Calculated properties

formula & symmetry & method & result \\
\hline
Mo$_{3}$RbTe$_{3}$ & P6$_{3}$/m, hexagonal & DFT (r2SCAN) & ρ 6.24 g cm⁻³; atomization energy per atom 4.09 eV atom⁻¹ \\
Al$_{2}$Si & P6$_{3}$/mmc, hexagonal & DFT (r2SCAN) & ρ 2.91 g cm⁻³; formation energy ΔE$_{cp}$ relative to the most competing phases 238 meV atom⁻¹; atomization energy per atom 3.71 eV atom⁻¹; total DOS at the Fermi energy 0.36 per eV per atom \\
Ge2IrO6 & P42/mnm & DFT (r2SCAN) & ρ 8.14 g cm⁻³; formation energy ΔE$_{cp}$ relative to the most competing phases 52 meV atom⁻¹; atomization energy per atom 5.02 eV atom⁻¹ \\
LaMgN$_{4}$NbZn & P3$_{1}$, trigonal & DFT (r2SCAN) & ρ 5.51 g cm⁻³; formation energy ΔE$_{cp}$ relative to the most competing phases 30 meV atom⁻¹; atomization energy per atom 5.18 eV atom⁻¹ \\
LaBiSb & I4/mmm & r2SCAN+rVV10 & ρ 8.10 g cm⁻³; formation energy ΔE$_{cp}$ relative to the most competing phases 149 meV atom⁻¹; atomization energy per atom 4.05 eV atom⁻¹; total DOS at the Fermi energy 0.52 per eV per atom \\
H$_{8}$I$_{10}$In$_{8}$NP & P1, triclinic & r2SCAN+rVV10 & ρ 4.73 g cm⁻³; formation energy ΔE$_{cp}$ relative to the most competing phases 46 meV atom⁻¹; atomization energy per atom 2.64 eV atom⁻¹ \\
O$_{3}$TiV & R3c, rhombohedral & DFT (r2SCAN) & ρ 4.77 g cm⁻³; formation energy ΔE$_{cp}$ relative to the most competing phases -24 meV atom⁻¹; atomization energy per atom 6.56 eV atom⁻¹ \\
In$_{4}$NiPr & Cmcm, orthorhombic & DFT (r2SCAN) & ρ 8.07 g cm⁻³; formation energy ΔE$_{cp}$ relative to the most competing phases -3 meV atom⁻¹; total DOS at the Fermi energy 0.37 per eV per atom \\
Ba3AgBi4O12 & Im-3 & DFT (r2SCAN) & ρ 8.01 g cm⁻³; formation energy ΔE$_{cp}$ relative to the most competing phases 52 meV atom⁻¹; atomization energy per atom 4.24 eV atom⁻¹; total DOS at the Fermi energy 0.11 per eV per atom \\
InO$_{3}$Ta & Fd$\bar{3}$m, cubic & DFT (r2SCAN) & ρ 7.71 g cm⁻³; formation energy ΔE$_{cp}$ relative to the most competing phases 58 meV atom⁻¹; atomization energy per atom 6.21 eV atom⁻¹; total DOS at the Fermi energy 0.05 per eV per atom \\
MoO$_{11}$SnSrV$_{2}$ & Cc, monoclinic & DFT (r2SCAN) & ρ 4.13 g cm⁻³; atomization energy per atom 5.64 eV atom⁻¹ \\
TlAlF6 & Fm-3m & DFT (r2SCAN) & ρ 4.64 g cm⁻³; formation energy ΔE$_{cp}$ relative to the most competing phases 65 meV atom⁻¹; atomization energy per atom 4.22 eV atom⁻¹ \\
B$_{2}$F$_{2}$O$_{7}$P$_{2}$ & R$\bar{3}$, rhombohedral & DFT (r2SCAN) & ρ 2.76 g cm⁻³; formation energy ΔE$_{cp}$ relative to the most competing phases 25 meV atom⁻¹; atomization energy per atom 5.68 eV atom⁻¹ \\
NaNpO$_{4}$ & C2/m, monoclinic & r2SCAN+U & ρ 6.23 g cm⁻³ \\
AgAl$_{4}$K$_{3}$O$_{8}$ & P2$_{1}$/c, monoclinic & r2SCAN+rVV10 & ρ 3.53 g cm⁻³; formation energy ΔE$_{cp}$ relative to the most competing phases 31 meV atom⁻¹ \\
Ag$_{3}$Ge & Pmmn, orthorhombic & DFT (r2SCAN) & ρ 9.46 g cm⁻³; formation energy ΔE$_{cp}$ relative to the most competing phases 126 meV atom⁻¹; atomization energy per atom 2.99 eV atom⁻¹; total DOS at the Fermi energy 0.28 per eV per atom \\
CuMg$_{3}$O$_{4}$ & I4/mmm, tetragonal & r2SCAN+U & ρ 4.46 g cm⁻³; formation energy ΔE$_{cp}$ relative to the most competing phases 39 meV atom⁻¹ \\
K6Ta3Nb3O12(BO3)4 & Pm & DFT (r2SCAN) & ρ 4.68 g cm⁻³; formation energy ΔE$_{cp}$ relative to the most competing phases 0 meV atom⁻¹; atomization energy per atom 6.34 eV atom⁻¹ \\
ScNb4C4N & P3m1 & DFT (r2SCAN) & ρ 7.06 g cm⁻³; formation energy ΔE$_{cp}$ relative to the most competing phases 78 meV atom⁻¹; atomization energy per atom 7.37 eV atom⁻¹; total DOS at the Fermi energy 0.37 per eV per atom \\
SnCl3 & R-3c & r2SCAN+rVV10 & ρ 3.45 g cm⁻³; formation energy ΔE$_{cp}$ relative to the most competing phases 103 meV atom⁻¹; atomization energy per atom 2.94 eV atom⁻¹; total DOS at the Fermi energy 0.41 per eV per atom \\
O$_{3}$SbSc & R$\bar{3}$, rhombohedral & vdW-DF-cx & ρ 5.41 g cm⁻³ \\
Hg$_{2}$Mg & I4/mmm, tetragonal & DFT (r2SCAN) & ρ 10.84 g cm⁻³; atomization energy per atom 1.01 eV atom⁻¹; total DOS at the Fermi energy 0.255 per eV per atom \\
CaLiO & P4/mmm, tetragonal & DFT (r2SCAN) & ρ 2.22 g cm⁻³; atomization energy per atom 4.08 eV atom⁻¹; total DOS at the Fermi energy 0.175 per eV per atom \\
NdS$_{2}$Tl & R$\bar{3}$m, rhombohedral & r2SCAN+rVV10 & ρ 6.19 g cm⁻³; formation energy ΔE$_{cp}$ relative to the most competing phases -10 meV atom⁻¹ \\
RbTlCdTe3 & Cc & r2SCAN+rVV10 & ρ 5.58 g cm⁻³; formation energy ΔE$_{cp}$ relative to the most competing phases 26 meV atom⁻¹; atomization energy per atom 2.61 eV atom⁻¹ \\
AuO$_{2}$Sr & C2/m, monoclinic & DFT (r2SCAN) & ρ 8.31 g cm⁻³; formation energy ΔE$_{cp}$ relative to the most competing phases 47 meV atom⁻¹; atomization energy per atom 4.39 eV atom⁻¹ \\
Al$_{2}$Hf$_{6}$O & Fm$\bar{3}$m, cubic & DFT (r2SCAN) & ρ 11.42 g cm⁻³; atomization energy per atom 6.15 eV atom⁻¹; total DOS at the Fermi energy 0.048 per eV per atom \\
AlSeSi & R$\bar{3}$m, rhombohedral & r2SCAN+rVV10 & ρ 3.17 g cm⁻³; formation energy ΔE$_{cp}$ relative to the most competing phases -17 meV atom⁻¹; atomization energy per atom 4.32 eV atom⁻¹ \\
MgSSe$_{2}$Zn$_{2}$ & P3m1, trigonal & DFT (r2SCAN) & ρ 4.20 g cm⁻³; formation energy ΔE$_{cp}$ relative to the most competing phases 18 meV atom⁻¹; atomization energy per atom 3.22 eV atom⁻¹ \\
CuMn$_{2}$ReSi$_{5}$ & Imm2, orthorhombic & DFT (r2SCAN) & ρ 7.82 g cm⁻³; formation energy ΔE$_{cp}$ relative to the most competing phases 75 meV atom⁻¹; atomization energy per atom 4.80 eV atom⁻¹ \\
As$_{2}$CaFeLi & Cccm, orthorhombic & DFT (r2SCAN) & ρ 4.38 g cm⁻³; formation energy ΔE$_{cp}$ relative to the most competing phases 48 meV atom⁻¹; atomization energy per atom 3.58 eV atom⁻¹; total DOS at the Fermi energy 0.13 per eV per atom \\
La$_{2}$O$_{4}$TeTh & P4/mmm, tetragonal & r2SCAN+rVV10 & ρ 7.62 g cm⁻³; formation energy ΔE$_{cp}$ relative to the most competing phases 13 meV atom⁻¹; atomization energy per atom 7.26 eV atom⁻¹ \\